First-principles data

Crystal & Space group & Case & Theory & Remark & Result \\
\hline
β-MgPd3 & Pm-3m & (111) surface & RPBE & - & RPBE-calculated hydrogen adsorption energy ΔE_H* -0.409 eV; ΔE$_{ads}$(CO) at the RPBE level -1.61 eV; energy of adsorption of H minus that of CO using the Hammer–Hansen–Nørskov revised PBE (RPBE) functional 1.20 eV \\
CaMg3Cu & Pnma & (101) surface, slab: large & RPBE & - & RPBE-calculated hydrogen adsorption energy ΔE_H* -0.32 eV; RPBE-calculated sulfur adsorption energy ΔE_S* -2.64 eV; hydrogen adsorption energy minus sulfur adsorption energy calculated with the RPBE functional 2.32 eV \\
FeBi$_2$(110) slab & I4/mcm & slab: large & RPBE & - & RPBE-calculated hydrogen adsorption energy ΔE_H* -0.295 eV \\
Ca$_4$Ir$_6$O$_{19}$(100) slab & I23 & - & RPBE & - & RPBE-calculated hydrogen adsorption energy ΔE_H* -1.19 eV; ΔE$_{ads}$(CH$_3$) at the RPBE level 0.06 eV; energy of adsorption of H minus that of CH$_3$ using the Hammer–Hansen–Nørskov revised PBE (RPBE) functional -1.24 eV \\
Hf5TiN5 & C2/m & (010) surface & RPBE & - & RPBE-calculated hydrogen adsorption energy ΔE_H* -0.44 eV; ΔE$_{ads}$(OH) at the RPBE level -1.588 eV; energy of adsorption of H minus that of OH using the Hammer–Hansen–Nørskov revised PBE (RPBE) functional 1.15 eV \\
Fe$_2$Co$_3$Al(100) slab & Cmmm & slab: large & RPBE & - & RPBE-calculated hydrogen adsorption energy ΔE_H* -0.51 eV \\
CoNiAl2 & P4/mmm & (102) surface & RPBE & - & RPBE-calculated hydrogen adsorption energy ΔE_H* -0.32 eV; RPBE-calculated oxygen adsorption energy ΔE_O* -0.29 eV; hydrogen adsorption energy minus oxygen adsorption energy calculated with the RPBE functional -0.02 eV \\
Ag & Fm-3m & (111) surface & RPBE & relaxed again to a volume 10% larger than its try's & RPBE-calculated hydrogen adsorption energy ΔE_H* 0.36 eV \\
Ti$_3$Co$_2$Ga$_3$(110) slab & P4/mmm & slab: large & RPBE & - & RPBE-calculated hydrogen adsorption energy ΔE_H* -0.53 eV; ΔE$_{ads}$(OH) at the RPBE level -0.866 eV; energy of adsorption of H minus that of OH using the Hammer–Hansen–Nørskov revised PBE (RPBE) functional 0.34 eV \\
Ni2Sn & P63/mmc & (11-20) surface & RPBE & - & RPBE-calculated hydrogen adsorption energy ΔE_H* -0.52 eV; RPBE-calculated sulfur adsorption energy ΔE_S* -1.333 eV; hydrogen adsorption energy minus sulfur adsorption energy calculated with the RPBE functional 0.81 eV \\
half-Heusler CuCdSb(210) slab & - & - & RPBE & - & RPBE-calculated hydrogen adsorption energy ΔE_H* 0.24 eV; ΔE$_{ads}$(OOH) at the RPBE level 3.631 eV; energy of adsorption of H minus that of OOH using the Hammer–Hansen–Nørskov revised PBE (RPBE) functional -3.39 eV \\
epsilon-Cu$_{15}$Si$_4$(111) slab & - & - & RPBE & - & RPBE-calculated hydrogen adsorption energy ΔE_H* -0.32 eV; ΔE$_{ads}$(OH) at the RPBE level -0.08 eV; energy of adsorption of H minus that of OH using the Hammer–Hansen–Nørskov revised PBE (RPBE) functional -0.24 eV \\
AuCu3-type UGe$_3$(111) slab & Pm-3m & - & RPBE & - & RPBE-calculated hydrogen adsorption energy ΔE_H* 0.57 eV; RPBE-calculated chlorine adsorption energy ΔE_Cl* -1.53 eV; hydrogen adsorption energy minus chlorine adsorption energy calculated with the RPBE functional 2.10 eV \\
MnNi$_4$Zn$_3$(101) slab & I4/mmm & slab: large & RPBE & - & RPBE-calculated hydrogen adsorption energy ΔE_H* -0.559 eV; ΔE$_{ads}$(CO) at the RPBE level -1.08 eV; energy of adsorption of H minus that of CO using the Hammer–Hansen–Nørskov revised PBE (RPBE) functional 0.52 eV \\
VRuP2 & P21/m & (101) surface, slab: large & RPBE & - & RPBE-calculated hydrogen adsorption energy ΔE_H* -0.267 eV \\
MgIn$_2$S$_4$ (magnesium thioindate) & Fd-3m & (311) surface plane & RPBE & - & RPBE-calculated hydrogen adsorption energy ΔE_H* -0.79 eV \\
Zr$_2$Ni$_6$Cu(001) slab & C2/m & slab: large & RPBE & - & RPBE-calculated hydrogen adsorption energy ΔE_H* -0.77 eV \\
Ag$_2$CdGeS$_4$ & Pna2$_1$ & - & RPBE & - & RPBE-calculated hydrogen adsorption energy ΔE_H* 0.94 eV \\
Mn2Co3Al & Cmmm & (010) surface, slab: large & RPBE & - & RPBE-calculated hydrogen adsorption energy ΔE_H* -0.67 eV; RPBE-calculated nitrogen adsorption energy ΔE_N* -1.15 eV; hydrogen adsorption energy minus nitrogen adsorption energy calculated with the RPBE functional 0.47 eV \\
Hf$_2$Zr$_8$ZnSb$_5$(001) slab & I422 & - & RPBE & - & RPBE-calculated hydrogen adsorption energy ΔE_H* -0.97 eV \\
BaCu4As2 & R-3m & (0001) surface & RPBE & - & RPBE-calculated hydrogen adsorption energy ΔE_H* -0.50 eV \\
YRh$_2$Si$_2$(001) slab & I4/mmm & - & RPBE & - & RPBE-calculated hydrogen adsorption energy ΔE_H* -0.23 eV; ΔE$_{ads}$(CO) at the RPBE level -1.484 eV; energy of adsorption of H minus that of CO using the Hammer–Hansen–Nørskov revised PBE (RPBE) functional 1.25 eV \\
PrIn2Bi & P4/mmm & (111)-oriented surface & RPBE & - & RPBE-calculated hydrogen adsorption energy ΔE_H* 0.22 eV; ΔE$_{ads}$(OH) at the RPBE level -0.65 eV; energy of adsorption of H minus that of OH using the Hammer–Hansen–Nørskov revised PBE (RPBE) functional 0.88 eV \\
PmIrSi$_2$(001) slab & Cmcm & - & RPBE & - & RPBE-calculated hydrogen adsorption energy ΔE_H* -0.37 eV; RPBE-calculated sulfur adsorption energy ΔE_S* -1.85 eV; hydrogen adsorption energy minus sulfur adsorption energy calculated with the RPBE functional 1.48 eV \\